DFT results

gas-phase dissociative ionization e⁻ + InHMe → InMe + H⁺ + 2 e⁻
functional: ωB97M-V//ωB97X-D3(BJ)
remark: not checked against measurements
reaction threshold energy from thermochemistry at 0 K: 14.86 eV